Simulation summary

TiSnBa2O6 (space group Fm-3m, cubic), (001) plane strained biaxially by -1% | rigid-ion Morse (force field) | average volume per atom: 13 Å^3/atom
BST50 (BaSrTi2O6) (space group Amm2, orthorhombic), (001) plane strained biaxially by +2.4% | rigid-ion Morse (force field) (remark: doubtful) | average volume per atom: 13 Å^3/atom
Sn3SiSe8 (space group P-3m1, trigonal) | PBE+D3(BJ) | average volume per atom: 24 Å^3/atom
TiTaW2 (space group P4/mmm) | MS2 | average volume per atom: 16 Å^3/atom